| Formula | Case | Method | Result |
|---|---|---|---|
| gaseous HfCl3(NMe2) | - | PBE0-D3(BJ) | dipole moment μ 3.27 D; HOMO level -7.31 eV; calculated E_gap (HOMO-LUMO) 5.87 eV; vibrational zero-point energy 223.6 kJ mol⁻¹; S°_298 450 J/(mol K); ω of the strongest IR band (harmonic) 381 cm⁻¹ |
| Mg + Ru system (two neutral atoms in free space) | lowest-energy state found, μ > 0 for Ru(δ+) polarity | scalar-relativistic r2SCAN | electric dipole moment at an internuclear distance of 0.2 Å -1.05 D; electric dipole moment at an internuclear distance of 0.25 Å -1.53 D; electric dipole moment at an internuclear distance of 0.3 Å -1.76 D; electric dipole moment at an internuclear distance of 0.35 Å -4.48 D; electric dipole moment at an internuclear distance of 0.4 Å -4.72 D; electric dipole moment at an internuclear distance of 0.45 Å 1.55 D |